RuNiCl6, sheet, +1% biaxial strain in its plane; MACE-MPA-0 (machine-learned potential); lowest q = 0 optical phonon frequency ν_opt (minus sign if imaginary) 91.98 1/cm
monoclinic ordered NbAs₀.₅P₁.₅ in #8; MACE-MPA-0 (machine-learned potential); lowest q = 0 optical phonon frequency ν_opt (minus sign if imaginary) 131.1 1/cm